| compound | system | method | remark | site fraction with stable q = +2 [%] | site fraction with stable q = +1 [%] |
|---|---|---|---|---|---|
| an O vacancy holding two H in amorphous InGaZnO4 of low density (5.24 g/cm³) | 8 sampled sites that can trap electrons, Fermi level at the conduction band minimum | HSE06 (relaxed in HSE06) | a learned potential made the glass; not checked against measurements | 88 | 12 |